Calculated properties

compound & symmetry & case & functional & remark & result & lab value \\
\hline
NiZr$_4$S$_8$ & C2/m, no. 12 & (1 0 0)-oriented surface, 8.4 Å film & HSE06 hybrid DFT & - & calculated band-gap energy 0.00 eV & - \\
CuNi$_3$ & Imm2, no. 44 & - & DFT (PBEsol) & - & lattice parameter along the a axis 2.455 Å; lattice constant b 8.078 Å; length of lattice vector c 4.276 Å & - \\
CdPb$_4$Te$_3$S$_2$ & Imm2, no. 44 & - & r²SCANh & - & calculated band-gap energy 0.88 eV & - \\
HfNbV2O8 & Cm & Cr substituting for V (6-fold site), 1 in 6 & r2SCAN meta-GGA & - & density of states N(E) averaged over approximately E$_F$ ± 0.4 eV 0.094 states/eV per atom; spin polarization near the Fermi level 99.97 %; total magnetization of the cell 10 μ_B; largest single-site spin moment (m$_{max}$) 2.478 μ_B & - \\
mercury sulfide (HgS) & Pmmn, no. 59 & (1 0 0)-oriented surface, 6.3 Å film & r2SCAN meta-GGA & - & E$_{vac}$ − E$_{VBM}$ 6.03 eV & HgS (phase not stated): ionisation energy 5.9 eV (photoelectric threshold) \\
AlZn & P4/mmm, no. 123 & (1 1 0)-oriented surface, 6.0 Å film & SOGGA & doubtful: it includes the strain energy of another functional's geometry & surface energy σ 1.22 J/m2 & - \\
InPtCoHf & R3m, no. 160 & neutral In vacancy (V$_{In}$), 32-atom cell & DFT (PBEsol) & - & average outward movement of the atoms coordinating the defect site -0.083 Å; largest displacement of a host atom 0.096 Å & - \\
In$_2$AuTi & P4/mmm, no. 123 & - & OFR2 & - & density of states N(E) averaged over approximately E$_F$ ± 0.4 eV 0.553 states/eV per atom & - \\